* GdCuGe24Si32P5H in P1: r2SCAN meta-GGA shear modulus G 58 GPa, Young's modulus 140 GPa
* CuSc2Hf2N5 in R-3m: r2SCAN meta-GGA shear modulus G 77 GPa, Young's modulus 207 GPa
* AgAu3Bi2 in R-3m: r2SCAN+rVV10 shear modulus G 27 GPa, Young's modulus 74 GPa
* SrLu2Hf4S12 in C2/m: r2SCAN+rVV10 shear modulus G 26 GPa, Young's modulus 65 GPa